We ran r2SCAN meta-GGA on SrCaZn (P4/mmm) and found that its Zn 3d orbital occupancy per atom is 10 and its DOS-weighted average of E − EF over occupied Zn 3d states is -7.11 eV.
When rhombohedral Li2CaCdCl6 (R3, no. 146) is calculated with r2SCAN shifted to the HSE06 gap, the n∞ is 1.74, the ion-clamped dielectric constant is 3.02, the n at 589 nm is 1.76, the birefringence Δn at long wavelengths is 0.010, the birefringence (λ = 589 nm) is 0.010 and the Abbe number (νd) is 42.
When tetragonal MnFeS2 (P-4m2, no. 115) is calculated with r2SCAN+rVV10, the dNN(Fe–S) is 2.35 Å and the dNN(Mn–S) is 2.35 Å.
We ran r2SCAN+rVV10 on monoclinic LiSn2IBr4 (C2/m, no. 12) and found that its Sn 5s orbital occupancy per atom is 2.0, its DOS-weighted average of E − E_VBM over occupied Sn 5s states is -5.25 eV, its Sn 5p orbital occupancy per atom is 1.5, its I 5p orbital occupancy per atom is 5.3, its DOS-weighted average of E − E_VBM over occupied I 5p states is -1.41 eV and its Br 4p orbital occupancy per atom is 5.4.
When rhombohedral NaCu3Te2 (R-3m, no. 166) is calculated with r2SCAN meta-GGA (remark: elastically unstable), the single-crystal elastic constant C11 is 43.4 GPa, the single-crystal elastic constant C12 is 97.9 GPa, the single-crystal elastic constant C13 is 19.5 GPa, the single-crystal elastic constant C33 is 63.9 GPa, the single-crystal elastic constant C44 is -0.5 GPa and the single-crystal elastic constant C14 is -30.2 GPa.
We ran r2SCAN meta-GGA on monoclinic Cu2ZrS3 (C2/m, no. 12) and found that its single-crystal elastic constant C11 is 125 GPa, its single-crystal elastic constant C12 is 44.9 GPa, its single-crystal elastic constant C13 is 44.3 GPa, its single-crystal elastic constant C22 is 130 GPa, its single-crystal elastic constant C23 is 37.9 GPa and its single-crystal elastic constant C33 is 71.0 GPa.
We ran r2SCAN+rVV10 on rhombohedral La2C (R-3m, no. 166) and found that its real part ε1 of the complex permittivity for 633 nm light is 10 and its imaginary part of the relative permittivity at 633 nm is 19.
We ran HSE06 hybrid DFT on rhombohedral RbNF6 (R-3, no. 148) and found that its computed energy gap is 4.62 eV.
We ran r2SCAN+U on cubic Mg2CoO4 (Fd-3m, no. 227) and found that its principal EFG component Vzz at the Mg site is 0.47 ×10²¹ V/m², its ηQ(Mg) is 0.04, its modulus of the magnesium nuclear quadrupole coupling e²Qq/h is 2.26 MHz, its highest NQR transition frequency for Mg is 0.678 MHz, its principal EFG component Vzz at the Co site is -0.21 ×10²¹ V/m² and its ηQ(Co) is 0.88.
When Zr3Pd7 (C2/m) is calculated with r2SCAN meta-GGA, the perceptual lightness L* is 77, the colour parameter a* is 0.00, the CIE 1976 b* coordinate is -3 and the chroma C* is 3.
When monoclinic CoRh2Pt3 (P2_1/m, no. 11) is calculated with r2SCAN meta-GGA, the ρλ along the worst axis is 10.8 ×10⁻¹⁶ Ω m² and the charge-current spin polarization Pj is 7 %.
When orthorhombic RbLiLa2S4 (Cmcm, no. 63) is calculated with r2SCAN+rVV10, the conduction-band effective mass along a is 0.43 m_e, the me* along b is 0.90 m_e and the c-axis electron effective mass is 2.2 m_e.
We ran r2SCAN meta-GGA on monoclinic RhTe (rhodium monotelluride) (P2_1/c, no. 14) and found that its computed energy gap is 0.00 eV.
We ran r2SCAN+rVV10 shifted to the HSE06 gap on Rb3BAs2 (C2/c) and found that its n∞ is 2.20, its ion-clamped dielectric constant is 4.83, its n at 589 nm is 2.49, its birefringence Δn at long wavelengths is 0.643, its birefringence (λ = 589 nm) is 1.070 and its direct absorption onset at α = 1 μm⁻¹ is 2.57 eV.
We ran r2SCAN+rVV10 on monoclinic Tl3BSe3 (P2_1/m, no. 11) and found that its electron DOS effective mass is 0.58 m_e, its conduction band effective density of states Nc at 300 K is 1.1e+19 cm⁻³, its CB1–CB2 separation is 0.20 eV, its valence-band hole effective mass is 0.52 m_e, its m*_DOS,h is 0.92 m_e and its effective density of states at the valence band edge at 300 K is 2.2e+19 cm⁻³.
When hexagonal Zr6Bi2P (P-62m, no. 189) is calculated with r2SCAN meta-GGA, the enthalpy of formation is -0.70 eV/atom.